Computed values

| compound | symmetry | method | hole mass (harmonic mean over directions) [m_e] | lab value |
|---|---|---|---|---|
| lead sulfide PbS | R3m, No. 160 | DFT (PBEsol) | 0.559 | PbS (halite, Fm-3m): hole mass = 0.1 m_e (density-of-states) |